compound	case	theory	remark	Fermi level, counted upwards from the conduction band minimum, at which the ion takes two electrons and parts into a neutral O vacancy and a distant ion (charge +1) [eV]
fluorine incorporated in place of oxygen in an amorphous InGaZnO₄ network quenched at 270 kelvin per picosecond	site average	DD-PBE0	a learned potential made the glass; not checked against measurements; the sites that gave a value needn't be typical	0.13